Calculated properties

HSE06 predicts that w-Ga₀.₇₅Sc₀.₂₅N:In with In at 12.5% of cation sites (zero pressure, one Ga₃₀Sc₁₂In₆N₄₈ SQS) (remark: this method missed its lab check) has a calculated bandgap (counting any defect levels) of 3.19 eV. r²SCAN predicts that H_i in amorphous InGaZnO₄ generated with a cooling rate of 3 K/ps (per-site values, averaged) (remark: a learned potential made the glass; not checked against measurements; in r2SCAN it would probably ionise first at some sites) has a minimum single-hop migration barrier of H among metal sites, q = -1 of 0.68 eV. r2SCAN+rVV10 predicts that the reaction N-H* + Mo(NMe2)4 → N-Mo(NMe2)3* + HNMe2 (Mo(NMe2)4 = tetrakis(dimethylamido)molybdenum) at a full inhibitor layer of acetic acid (bound by AcOH + NH2* → C2H3O2* + NH3; 4.3 per nm²) on amorphous Si3N4 with 4.3 NH2 and 4.3 NH per nm² (1.16 nm² cell) (remark: not checked against measurements; its edge-sharing tetrahedra may be unusually reactive; its electronic state is in doubt; one patch of a glass that a learned potential made; the slab has a lower form) has a ΔE_rxn (separated reactants → adsorbed products) of 0.57 eV and a reaction energy from the separated reactants to the separated products of 0.29 eV. r2SCAN+rVV10 gives the reaction Hf(NMe2)4 → C8H23HfN4* + H* (by C-H scission; Hf(NMe2)4 = tetrakis(dimethylamido)hafnium) at a full inhibitor layer of acetic acid (bound by AcOH + OH* → C2H3O2* + H2O; 3.8 per nm²) on disordered RuO2 layer on Ru(0001), with 3.8 OH per nm² (a model of ruthenium's native oxide) (1.57 nm² cell) (remark: not checked against measurements; a product has no bond to the surface, and might desorb; one patch of a glass that a learned potential made) a ΔE_rxn (separated reactants → adsorbed products) of -0.97 eV. CCSD(T)//ωB97X-D3(BJ) gives the gas-phase dissociative ionization e⁻ + B(NHMe)3 → B(NHMe)2 + NHMe⁺ (rearranged) + 2 e⁻ (remark: not checked against measurements) a 0 K thermochemical limit for the reaction of 11.02 eV. RPBE on rescaled r2SCAN geometries predicts that a self-supporting film (orientation (001), thickness 0.21 nm) of TiSi₂ (Fddd) (1 monolayer, setting with a shortest and c longest) (remark: not checked against measurements) has a per-atom excess energy E_exc vs. bulk (0 K) of 1.450 eV atom⁻¹ and a surface excess energy based on nominal area at 0 K of 1.74 J/m^2. r2SCAN-D4//PBE0-D3(BJ) predicts that the gas-phase reaction GeH3(OMe) → GeH4 + HCHO (remark: not checked against measurements) has a molar enthalpy of reaction, Δ_rH_m, at 298 K of 107.6 kJ mol⁻¹. r2SCAN on r2SCAN+rVV10 geometries gives a Sr atom (bonded to 10 C) of gaseous bis(pentamethylcyclopentadienyl)strontium (Sr(C5Me5)2) (isolated molecule) a ground-state Bader charge of Sr of 1.50 e and a q_Bader(Sr) with the core hole (hole charge included) of 1.88 e. r²SCAN predicts that body-centred cubic molybdenum (110) surface carrying one chlorine adatom per surface cell (surface area per cell: 112 Å²) (remark: not checked against measurements) has a k∥-conserving fraction of electron reflection of 0.82 and an interband reflection fraction for electrons of 0.17. r²SCAN predicts that w-ZnO:Be with Be at 4.17% of cation sites (zero pressure, one Zn₄₆Be₂O₄₈ SQS) (remark: not checked against measurements) has a clamped static relative permittivity perpendicular to the c axis of 8.77 and a static dielectric constant parallel to c at constant strain, ε∥^S of 9.58. PBEsol predicts that the 4-formula-unit perovskite SrTiO₃ cell containing 2 Y in place of Sr and 1 vacant Sr site (lowest in energy of the configurations tested, no applied stress, space group Pm, referred to pseudocubic axes a ≤ b ≤ c) (remark: not checked against measurements; the cell is polar, so this may be a frozen ferroelectric's response; omits the quantum motion that keeps real SrTiO3 non-polar; includes local shifts around the defects) has an ionic polarisation using formal charges of 32.1 μC/cm2. transition-state theory with Eckart tunneling on PBE0-D3(BJ)//ωB97X-D3(BJ) predicts that the gas-phase reaction Mo(CO)5 + HOSiH2OSiH2OH → MoH(OSiH2OSiH2OH)(CO)5 (second reactant: a molecular model of a pair of neighbouring silanols; surface modeled: silica) (remark: not checked against measurements; a proton relay through the neighboring OH wasn't searched, and can be far lower) has a decadic logarithm of the reaction rate constant in cm³ per molecule per second at 100 °C in the high-pressure limit of -25.8, a decadic logarithm of the reaction rate constant in cm³ per molecule per second at 200 °C in the high-pressure limit of -23.7, a decadic logarithm of the reaction rate constant in cm³ per molecule per second at 300 °C in the high-pressure limit of -22.3 and a decadic logarithm of the reaction rate constant in cm³ per molecule per second at 400 °C in the high-pressure limit of -21.2. ωB97M(2)//PBE0-D3(BJ) predicts that the gas-phase reaction ZnH(OEt) → ZnH2 + MeCHO (remark: not checked against measurements) has a molar enthalpy of reaction, Δ_rH_m, at 298 K of 107.0 kJ mol⁻¹. PBE0-D3(BJ)//ωB97X-D3(BJ) predicts that the gas-phase ion-pair formation e⁻ + GaF3(py) → GaF3⁻ + pyridine⁺ + e⁻ (py: pyridine) (remark: not checked against measurements) has a 0 K thermochemical limit for the reaction of 8.79 eV. HSE06 predicts that P on Ce's site in ceria (CeO2) (Fm-3m) (with the pure elements as reservoirs) (remark: a hybrid suits this metal reservoir poorly; not checked against measurements) has a defect formation energy with EF halfway between the VBM and CBM of 4.73 eV, an equilibrium charge state for a mid-gap Fermi level of 1 e and a defect formation energy ΔHD,q (q = +1, EF = EV) of 2.92 eV. rev-vdW-DF2//r2SCAN+rVV10 predicts that the reaction GeH4(g) → GeH3* + H* (dissociative adsorption) at the two atoms of one dimer (bare Si and bare Si) on otherwise hydrogen-covered silicon (001)-(2×1) surface (2.36 nm² simulation cell) (remark: r2SCAN+rVV10 missed its lab check on barriers) has an activation energy with respect to the adsorbed reactant of 0.35 eV, an apparent barrier referenced to separated reactants of 0.03 eV, an energy barrier of the reverse step of 2.32 eV and an overall energy barrier (largest rise from any state to a later one) of 0.35 eV. r2SCAN+rVV10 predicts that COS on an otherwise clean Co(0001) surface (molecularly adsorbed at 1.19 per nm²) (remark: this method missed its lab check; at best metastable, as a reacted form is lower in r2SCAN+rVV10) has an adsorption energy E_ads (negative = exothermic) of -0.51 eV. ωB97M-V//PBE0-D3(BJ) predicts that the gas-phase reaction ZrCl4(OH2) → ZrCl4 + H2O (remark: not checked against measurements) has a bond dissociation enthalpy at 298 K of 63.5 kJ mol⁻¹, a ΔrG (298 K, 1 bar) of 28 kJ mol⁻¹, a ΔrG (500 K, 1 bar) of 3 kJ mol⁻¹ and a ΔrG (700 K, 1 bar) of -20 kJ mol⁻¹. PBEsol + Boltzmann transport with electron-phonon scattering predicts that D022 Al3Nb (I4/mmm) (remark: the same calculation in r2SCAN missed its lab check) has an a-axis phonon-limited resistivity at 295 K of 23.5 uOhm cm, a ρph along the c axis at 295 K of 19.4 uOhm cm, a phonon-limited resistivity 3/Tr(σ) at 295 K of 22.0 uOhm cm and a λ_mfp at 295 K, from ρλ/ρe-ph of 32.4 nm. PBEsol on HSE06 geometries gives a substitutional F atom (F_{C}) in cubic diamond (C) (charge 0, spin 3/2, about C3v symmetry, nucleus: C with 4 C at 1.53 to 1.55 Å, 2.32 Å from the atom with the most spin, mean of 6 alike) (remark: a state with opposed spins is lower; not HSE06's ground state) a ¹³C isotropic hyperfine parameter a_iso of 12.2 MHz, a dipolar ¹³C hyperfine coupling constant T (A∥ = a_iso + 2T) of 1.46 MHz and a local spin population from Voronoi analysis of 0.037 electrons. HISS predicts that Os on Zr's site in monoclinic ZrO2 (P21/c) (net spin 0 μB at charge -2 and 1 μB at charge -3, in a metastable form at charge -2) (remark: a lower electronic state was found; one charge is never the lowest (negative U); such values missed their lab check) has a vertical optical transition energy for electron ionization at q = -3 of 2.74 eV. transition-state theory on ωB97M-V//r2SCAN+rVV10 gives the reaction GeH4(g) + H* → GeH3* + H2(g) (exchange with a surface group; the molecule's Ge atom gives one of its own H atoms to the leaving group, and takes the surface's) at a surface Si atom on H-covered Si0.5Ge0.5(001)-2×1, strained to the lattice of Si (−2.0%) (2.36 nm² cell) (remark: not checked against measurements; a lower path may exist; one random arrangement of the alloy) a lg(r/s⁻¹) per free surface site, gas → TS, 1 Torr, 400 °C of -10.0, a lg(r/s⁻¹) per free surface site, gas → TS, 1 Torr, 600 °C of -6.5, a lg(r/s⁻¹) per free surface site, gas → TS, 1 Torr, 800 °C of -4.3, a lg(r/s⁻¹) per free surface site, gas → TS, 1 Torr, 1000 °C of -2.7, a log10 k_ads→TS (k in s⁻¹) at 400 °C of -2.8 and a log10 k_ads→TS (k in s⁻¹) at 600 °C of 1.0. transition-state theory on HSE06-D3(BJ)//r2SCAN+rVV10 gives the reaction BuSH → SBu* + H* (by S-H scission, opening one of the surface's Si-O bonds; BuSH = butanethiol) on SiO₂(101) (α-cristobalite, 4.9 Si-H/nm²) (1.63 nm² slab cell, gas phase at 10 Pa) (remark: r2SCAN+rVV10 missed its lab check on sticking probabilities; the product can fall back, so it assumes a further step that takes 1 s; with estimated vibrations) a log10(r_net / s⁻¹) per site at 150 °C, competing reactions neglected of -24.3, a log10(r_net / s⁻¹) per site at 250 °C, competing reactions neglected of -22.3, a log10(r_net / s⁻¹) per site at 350 °C, competing reactions neglected of -21.0 and a log10(r_net / s⁻¹) per site at 450 °C, competing reactions neglected of -20.0. r²SCAN gives w-Al₀.₆₇Sc₀.₃₃N:La with La at 8.33% of cation sites ((0001) growth plane, +2% biaxial strain, one quasi-random Al₂₈Sc₁₆La₄N₄₈ simulation cell, free of domain walls) (remark: not checked against measurements) a piezoelectric coefficient e33 of 2.86 C m⁻², a piezoelectric coefficient e31 of -0.58 C m⁻², a piezoelectric coefficient e15 of -0.27 C m⁻² and a thin-film piezoelectric stress constant e31,f (clamped) of -2.47 C m⁻².